Relaxed structures from a DFT study of these cases:
- bulk polar (Pca21) Hf0.5Zr0.5O2; ordered alloy, stress-free
- bulk rock-salt TiN; stress-free
- bulk bcc Ta; stress-free
- a shorted capacitor of polar (Pca21) Hf0.5Zr0.5O2 (001) on Ti-ended TiN(111) and under Ta(110); 8 cation planes thick, ordered alloy, rock-salt TiN and bcc Ta strained to fit the film, abrupt single-domain model

They can include metastable forms, forms that only their symmetry keeps from distorting, and reference structures, such as a clean host or a free molecule. Many lattices were held, and may come from another functional. Learned potentials proposed many of the starting structures, and made any amorphous part.

A periodic stack of film and electrode (24 Hf, 30 N, 96 O, 55 Ta, 40 Ti and 24 Zr atoms), relaxed in r2SCAN+rVV10 with its third lattice vector free:
269
Lattice="5.2453 0 0 0.0046 15.1053 0 0.7878 1.7601 42.2183" pbc="T T T"
Hf 5.2 9.905 0.049
Zr 2.572 12.555 0.075
O 3.457 5.885 0.635
O 0.802 1.49 0.691
O 0.824 6.575 0.708
O 3.422 0.793 0.793
O 3.468 10.935 0.778
O 0.829 11.538 0.78
O 4.094 3.46 1.051
O 1.46 3.911 1.056
O 4.109 8.521 1.117
O 1.448 13.95 1.134
O 1.472 8.94 1.229
O 4.125 13.57 1.208
Hf 0.209 2.511 2.437
Zr 2.837 4.883 2.432
Hf 0.244 7.568 2.499
Zr 2.851 9.919 2.541
Hf 0.228 12.598 2.519
Zr 2.85 14.94 2.533
O 4.608 5.862 3.14
O 4.604 0.846 3.222
O 1.958 1.551 3.155
O 1.985 6.58 3.16
O 4.636 10.891 3.22
O 2.002 11.635 3.197
O 3.895 3.503 3.656
O 1.254 3.901 3.656
O 3.927 8.518 3.717
O 1.268 13.974 3.738
O 1.281 8.934 3.756
O 3.924 13.558 3.754
Zr 2.506 2.514 4.988
Hf 5.13 4.858 4.971
Zr 2.511 7.547 5.032
Hf 5.139 9.895 5.04
Hf 5.129 14.934 5.036
Zr 2.513 12.59 5.056
O 3.37 5.818 5.641
O 3.352 0.789 5.668
O 0.739 1.537 5.687
O 0.73 6.567 5.672
O 3.361 10.853 5.676
O 0.737 11.606 5.716
O 4.082 3.481 6.22
O 1.434 3.901 6.217
O 4.076 8.513 6.264
O 1.434 8.928 6.275
O 4.077 13.554 6.287
O 1.429 13.973 6.281
Hf 0.221 2.53 7.518
Zr 2.844 4.866 7.519
Hf 0.225 7.563 7.539
Zr 2.844 9.909 7.561
Hf 0.229 12.607 7.565
Zr 2.851 14.943 7.565
O 4.626 0.811 8.201
O 1.993 1.575 8.167
O 4.619 5.845 8.187
O 2.001 6.605 8.159
O 4.63 10.88 8.208
O 2.003 11.646 8.193
O 3.918 3.486 8.764
O 1.275 3.91 8.761
O 3.928 8.523 8.792
O 1.278 8.941 8.795
O 3.931 13.557 8.813
O 1.287 13.983 8.818
Hf 5.121 4.852 10.038
Zr 2.498 2.511 10.054
Zr 2.505 7.557 10.063
Hf 5.128 9.901 10.069
Zr 2.503 12.6 10.1
Hf 5.12 14.922 10.083
O 3.333 0.767 10.683
O 0.705 1.559 10.686
O 3.346 5.812 10.676
O 0.715 6.584 10.694
O 3.344 10.845 10.688
O 0.716 11.632 10.719
O 4.061 3.479 11.296
O 1.412 3.905 11.29
O 4.061 8.518 11.32
O 1.425 8.943 11.313
O 4.059 13.544 11.346
O 1.412 13.986 11.357
Hf 5.461 2.51 12.56
Zr 2.837 4.85 12.561
Hf 5.471 7.568 12.554
Zr 2.851 9.922 12.598
Hf 5.483 12.61 12.611
Zr 2.859 14.943 12.625
O 2.023 1.614 13.131
O 4.664 0.753 13.174
O 4.624 5.837 13.2
O 1.998 6.611 13.17
O 4.674 10.835 13.181
O 2.036 11.684 13.175
O 3.916 3.463 13.821
O 1.273 3.915 13.821
O 1.298 8.937 13.83
O 3.957 8.498 13.86
O 3.965 13.525 13.88
O 1.313 13.994 13.92
Zr 2.448 2.528 15.085
Hf 5.074 4.841 15.057
Zr 2.518 7.51 15.053
Hf 5.133 9.881 15.074
Zr 2.504 12.612 15.145
Hf 5.099 14.914 15.139
O 3.27 0.743 15.53
O 0.656 1.6 15.568
O 3.303 5.777 15.645
O 3.34 10.807 15.568
O 0.702 11.649 15.641
O 0.711 6.543 15.733
O 1.432 8.825 16.348
O 3.993 3.464 16.365
O 1.283 3.968 16.383
O 3.992 13.611 16.421
O 4.04 8.554 16.468
O 1.348 13.919 16.55
Hf 5.42 2.517 17.516
Hf 5.477 7.526 17.522
Zr 2.811 4.68 17.642
Zr 2.773 9.916 17.566
Hf 5.347 12.51 17.592
Zr 2.792 15.069 17.584
O 2.178 1.948 17.799
O 4.807 15.719 17.854
O 0.803 10.637 17.999
O 3.404 11.798 18.014
O 4.195 6.103 18.128
O 1.569 6.241 18.652
Ta 2.194 2.164 19.878
Ta 5.002 15.708 19.902
Ta 0.768 10.364 20.001
Ta 3.211 11.866 20.021
Ta 4.064 6.266 20.152
Ta 4.587 3.409 20.316
Ta 1.646 4.862 20.312
Ta 1.266 7.643 20.287
Ta 3.602 9.06 20.405
Ta 0.389 13.053 20.523
Ta 2.596 14.588 20.483
Ta 3.63 1.445 22.539
Ta 0.777 2.815 22.611
Ta 3.143 4.172 22.638
Ta 5.502 5.551 22.641
Ta 4.572 11.061 22.617
Ta 2.666 6.945 22.659
Ta 5.045 8.319 22.675
Ta 2.174 9.684 22.691
Ta 1.762 12.425 22.747
Ta 4.099 13.807 22.726
Ta 1.2 15.177 22.704
Ta 2.199 2.119 25.015
Ta 4.569 3.493 25.003
Ta 1.702 4.865 25.023
Ta 1.233 7.614 25.049
Ta 3.617 8.994 25.044
Ta 4.086 6.24 25.061
Ta 0.758 10.377 25.07
Ta 3.156 11.742 25.098
Ta 5.541 13.125 25.094
Ta 2.68 14.492 25.08
Ta 5.063 15.873 25.06
Ta 3.682 1.462 27.44
Ta 0.811 2.834 27.409
Ta 3.159 4.198 27.409
Ta 5.51 5.557 27.441
Ta 5.006 8.284 27.444
Ta 2.631 6.918 27.453
Ta 2.141 9.656 27.455
Ta 4.543 11.033 27.476
Ta 1.709 12.416 27.491
Ta 4.125 13.797 27.48
Ta 1.291 15.184 27.472
Ta 2.309 2.099 29.816
Ta 4.61 3.456 29.822
Ta 5.195 15.854 29.844
Ta 1.671 4.828 29.859
Ta 4.023 6.221 29.881
Ta 1.153 7.62 29.882
Ta 3.523 9.009 29.869
Ta 0.663 10.386 29.865
Ta 3.093 11.757 29.871
Ta 5.551 13.128 29.876
Ta 2.768 14.49 29.868
Ti 4.086 1.634 32.3
Ti 1.459 3.157 32.304
Ti 4.105 4.689 32.312
Ti 1.516 6.21 32.32
Ti 4.172 7.724 32.316
Ti 1.571 9.23 32.305
Ti 4.189 10.728 32.305
Ti 1.543 12.226 32.307
Ti 4.137 13.725 32.308
Ti 1.485 15.229 32.304
N 2.356 1.647 33.442
N 4.976 3.16 33.443
N 2.369 4.671 33.448
N 4.996 15.241 33.447
N 5.015 6.184 33.458
N 2.414 7.695 33.466
N 5.05 9.204 33.463
N 2.427 10.713 33.463
N 5.037 12.219 33.46
N 2.392 13.731 33.452
Ti 5.865 1.65 34.631
Ti 3.246 3.16 34.632
Ti 5.886 4.671 34.633
Ti 3.279 6.179 34.645
Ti 0.665 10.707 34.644
Ti 3.282 12.222 34.636
Ti 5.893 13.731 34.632
Ti 3.256 15.241 34.62
Ti 0.661 7.688 34.654
Ti 3.289 9.2 34.658
N 4.118 1.66 35.865
N 1.499 3.17 35.871
N 4.133 4.674 35.879
N 1.525 6.184 35.884
N 4.151 7.69 35.892
N 1.528 9.195 35.894
N 4.158 10.697 35.88
N 1.536 12.212 35.869
N 4.147 13.733 35.856
N 1.508 15.251 35.867
Ti 2.385 1.654 37.099
Ti 5.014 3.165 37.112
Ti 2.382 4.671 37.131
Ti 5.009 6.178 37.14
Ti 2.404 7.69 37.148
Ti 2.417 10.702 37.123
Ti 5.014 12.206 37.104
Ti 2.404 13.74 37.093
Ti 4.989 15.261 37.085
Ti 5.038 9.189 37.158
N 5.846 1.663 38.302
N 3.239 3.165 38.31
N 5.912 4.688 38.323
N 5.878 7.693 38.337
N 3.27 9.192 38.335
N 5.891 10.698 38.332
N 3.3 12.23 38.262
N 5.918 13.727 38.251
N 3.247 15.245 38.27
N 3.289 6.163 38.364
Ti 4.177 13.728 39.343
Ti 1.443 3.165 39.442
Ti 4.188 4.62 39.419
Ti 1.542 6.215 39.411
Ti 1.583 12.21 39.362
Ti 1.504 15.262 39.375
Ti 4.04 16.747 39.433
Ti 4.15 7.684 39.475
Ti 1.541 9.194 39.494
Ti 4.098 10.735 39.457
O 5.1 12.29 40.531
O 2.475 13.766 40.53
O 4.998 3.037 40.674
O 2.218 16.695 40.698
O 2.225 10.797 40.803
O 4.891 15.287 40.757
Zr 3.332 4.199 42.195
Hf 5.958 6.704 42.204
Zr 3.302 9.294 42.191
Hf 5.876 16.756 42.16

A periodic stack of film and electrode (24 Hf, 30 N, 96 O, 55 Ta, 40 Ti and 24 Zr atoms), relaxed in r2SCAN+rVV10 with its third lattice vector free:
269
Lattice="5.2453 0 0 0.0046 15.1053 0 -1.7183 -1.206 42.0766" pbc="T T T"
Hf 5.071 15.083 0.041
O 0.746 6.613 0.642
O 3.479 11.013 0.645
O 3.445 6.001 0.712
O 0.864 11.65 0.709
O 3.411 0.984 0.786
O 0.802 1.598 0.791
O 4.058 8.614 1.025
O 4.004 3.558 1.091
O 1.356 4.07 1.106
O 1.408 14.09 1.059
O 1.411 9.033 1.151
O 4.059 13.633 1.186
Hf 0.144 2.65 2.436
Zr 2.778 4.987 2.413
Hf 0.151 7.651 2.385
Zr 2.793 10.032 2.396
Hf 0.199 12.685 2.426
Zr 2.77 -0.038 2.457
O 1.895 6.673 3.138
O 4.529 0.976 3.226
O 1.887 1.634 3.215
O 4.53 6.013 3.206
O 4.564 11.035 3.179
O 1.941 11.696 3.183
O 3.834 8.665 3.635
O 3.83 3.632 3.676
O 1.192 4 3.686
O 1.188 9.014 3.678
O 3.847 13.698 3.711
O 1.197 14.055 3.677
Zr 2.46 7.66 4.934
Hf -0.151 10.007 4.944
Hf -0.17 -0.062 4.969
Zr 2.454 2.621 4.971
Hf -0.171 4.979 4.956
Zr 2.475 12.693 4.974
O 3.332 0.924 5.702
O 0.701 1.61 5.731
O 3.326 5.967 5.68
O 0.714 6.648 5.71
O 3.344 10.995 5.68
O 0.711 11.677 5.715
O 4.042 3.61 6.221
O 1.393 3.991 6.223
O 4.051 8.641 6.205
O 1.412 9.023 6.22
O 4.048 13.675 6.249
O 1.404 14.056 6.228
Zr 2.787 -0.055 7.503
Hf 0.161 2.633 7.496
Zr 2.78 4.982 7.484
Hf 0.179 7.678 7.476
Zr 2.797 10.028 7.484
Hf 0.182 12.706 7.499
O 1.918 1.648 8.21
O 4.543 6.009 8.229
O 1.912 6.68 8.23
O 4.558 11.024 8.239
O 1.937 11.724 8.213
O 4.531 0.958 8.257
O 3.844 3.628 8.743
O 1.206 4.002 8.75
O 3.859 8.659 8.758
O 1.216 9.038 8.767
O 3.859 13.685 8.783
O 1.212 14.073 8.774
Hf -0.188 -0.067 10.044
Zr 2.47 2.598 10.024
Hf -0.153 4.987 9.992
Zr 2.474 7.672 10.02
Hf -0.157 10.007 10.019
Zr 2.463 12.714 10.044
O 0.673 1.634 10.724
O 3.342 0.943 10.812
O 3.355 5.994 10.753
O 0.732 6.642 10.811
O 3.349 11.004 10.766
O 0.718 11.679 10.753
O 4.043 3.641 11.238
O 1.399 3.998 11.275
O 4.069 8.645 11.315
O 1.423 9.025 11.316
O 4.021 13.683 11.336
O 1.381 14.062 11.306
Hf 0.152 2.658 12.501
Zr 2.796 4.984 12.525
Hf 0.175 12.685 12.542
Hf 0.22 7.683 12.567
Zr 2.833 10.018 12.571
Zr 2.758 -0.094 12.67
O 1.859 1.669 13.135
O 4.59 10.974 13.332
O 1.935 11.701 13.305
O 4.554 6.027 13.353
O 1.924 6.649 13.378
O 4.447 1.077 13.481
O 3.894 3.638 13.721
O 1.27 3.97 13.81
O 3.924 13.549 13.849
O 1.126 14.066 13.805
O 3.939 8.612 13.871
O 1.313 9.043 13.876
Zr 2.526 2.43 14.945
Hf -0.11 4.929 15.026
Hf -0.464 -0.085 15.143
Hf -0.157 9.962 15.107
Zr 2.388 12.817 15.079
Zr 2.49 7.678 15.154
O 0.935 1.315 15.947
O 3.774 11.325 16.001
O 3.848 3.802 16.123
O 1.201 6.239 16.061
O 3.837 6.315 16.098
O 1.129 11.346 16.05
O 1.242 3.709 16.331
O 0.939 13.817 16.294
O 3.701 1.336 16.437
O 1.177 8.809 16.409
O 3.848 8.822 16.393
O 3.671 13.792 16.556
Zr 2.191 0.107 17.201
Hf -0.174 2.694 17.414
Zr 2.53 5.037 17.416
Hf -0.076 7.401 17.363
Hf -0.181 12.376 17.392
Zr 2.525 10.13 17.513
O 3.348 3.034 18.649
O 0.734 10.774 18.639
O 0.803 1.347 18.666
O 3.384 12.025 18.658
O 0.702 13.611 18.826
O 3.277 0.015 18.925
Ti 4.19 4.565 19.918
Ti 1.644 3.055 19.964
Ti 1.548 6.11 19.963
Ti 4.145 7.577 20.038
Ti 1.507 9.152 20.027
Ti 4.229 10.572 19.98
Ti 1.615 12.1 20.04
Ti 1.513 0.011 20.111
Ti 4.154 1.536 20.051
Ti 4.179 13.612 20.079
N -0.171 3.052 21.101
N 2.436 4.576 21.106
N -0.196 6.082 21.078
N 2.392 7.608 21.08
N -0.217 9.084 21.134
N -0.168 12.102 21.145
N -0.219 0.025 21.184
N 2.424 1.544 21.15
N 2.455 10.591 21.158
N 2.429 13.619 21.186
Ti 3.316 0.036 22.34
Ti 0.683 1.549 22.331
Ti 3.294 3.071 22.308
Ti 0.652 4.571 22.27
Ti 3.295 6.069 22.289
Ti 0.688 7.575 22.304
Ti 3.302 9.089 22.315
Ti 0.663 10.6 22.343
Ti 3.307 12.106 22.35
Ti 0.693 13.617 22.362
N 1.547 3.062 23.548
N 4.175 4.57 23.542
N 1.549 6.071 23.546
N 1.55 0.035 23.578
N 4.166 1.556 23.563
N 4.175 7.579 23.558
N 1.56 9.088 23.563
N 4.19 10.595 23.575
N 1.565 12.101 23.578
N 4.182 13.616 23.578
Ti -0.207 0.031 24.803
Ti 2.409 1.54 24.804
Ti -0.212 3.057 24.792
Ti 2.412 4.567 24.776
Ti -0.205 6.077 24.786
Ti 2.425 7.585 24.8
Ti -0.185 9.089 24.809
Ti 2.454 10.603 24.809
Ti -0.172 12.109 24.817
Ti 2.434 13.629 24.811
N 3.287 0.031 25.99
N 0.65 1.539 25.983
N 3.268 3.049 25.976
N 0.659 4.562 25.973
N 3.302 6.071 25.976
N 0.701 7.581 25.986
N 3.337 9.093 25.994
N 0.714 10.602 25.997
N 3.328 12.116 25.994
N 0.69 13.627 25.992
Ti 1.536 0.026 27.136
Ti 4.136 1.527 27.135
Ti 1.504 3.027 27.136
Ti -1.102 4.531 27.127
Ti 1.553 6.042 27.114
Ti -1.037 7.563 27.118
Ti 1.61 9.094 27.128
Ti -1.016 10.618 27.14
Ti 1.593 12.126 27.144
Ti -1.054 13.631 27.134
Ta -0.01 0.506 29.574
Ta 2.424 1.875 29.577
Ta -0.428 3.252 29.571
Ta 1.942 4.64 29.558
Ta -0.933 6.038 29.552
Ta 1.413 7.433 29.567
Ta 3.714 8.814 29.6
Ta 0.773 10.171 29.615
Ta 3.135 11.527 29.601
Ta 0.318 12.885 29.585
Ta 2.782 14.244 29.58
Ta 1.374 -0.146 31.982
Ta 3.794 1.23 31.98
Ta 0.952 2.605 31.983
Ta 3.339 3.973 31.991
Ta 0.464 5.34 31.981
Ta 2.822 6.705 31.984
Ta -0.084 8.068 31.992
Ta 2.26 9.435 32.005
Ta -0.615 10.81 31.999
Ta 1.785 12.196 31.995
Ta -1.045 13.579 31.988
Ta 2.793 -0.844 34.385
Ta -0.045 0.538 34.382
Ta 2.358 1.917 34.392
Ta -0.501 3.292 34.393
Ta 1.879 4.662 34.384
Ta -0.991 6.026 34.373
Ta 1.375 7.394 34.367
Ta 3.728 8.765 34.379
Ta 0.847 10.138 34.401
Ta 3.238 11.513 34.405
Ta 0.391 12.884 34.404
Ta 1.391 -0.148 36.733
Ta -1.442 1.238 36.746
Ta -0.089 8.075 36.747
Ta 0.96 2.622 36.793
Ta 3.341 3.997 36.802
Ta 0.459 5.36 36.78
Ta 2.814 6.715 36.78
Ta 2.247 9.436 36.771
Ta -0.637 10.808 36.797
Ta 1.783 12.171 36.822
Ta -1.023 13.561 36.768
Ta 2.733 -0.851 39.085
Ta -0.027 0.558 39.076
Ta 2.5 1.995 39.131
Ta -1.577 8.733 39.126
Ta -0.331 3.398 39.183
Ta 1.936 4.788 39.18
Ta -0.992 6.023 39.207
Ta 1.332 7.441 39.183
Ta 0.783 10.14 39.153
Ta 0.303 12.826 39.202
Ta 3.151 11.433 39.304
O 1.719 0.513 40.406
O -0.778 -0.826 40.452
O -0.44 7.627 40.627
O -0.994 2.007 40.65
O 1.573 3.145 40.67
O 2.057 12.922 40.676
Hf 3.323 3.789 41.906
Zr 0.718 1.423 42.007
Zr 0.74 6.382 42.008
Hf 3.449 8.843 42.018
Zr 0.841 11.453 41.959
